Computed values

| formula | case | theory | local p-channel spin population (PAW-sphere projection) [electrons] |
|---|---|---|---|
| low quartz (silicon dioxide) | Al–N defect pair (Al<sub>Si</sub>–N<sub>O</sub>), charge +1, spin 1/2, about C1 symmetry, nucleus: O with 2 Si at 1.59 to 1.63 Å, 2.73 Å from the atom with the most spin | DFT-HSE06 | 0.017 |